Computed values

When a free-standing (111) film of 5 cation layers cut from polar orthorhombic (Pca21) HfO2 (polar axis c, 1×2 cell, with 3 × (OH⁻ added on the positive face and H⁺ added on the negative face) per 90 Å² cell) is calculated with r²SCAN on r²SCAN+rVV10 geometries (remark: not checked against measurements), the bulk energy difference ΔE, parent phase minus monoclinic (P21/c) phase is 61.7 meV per cation.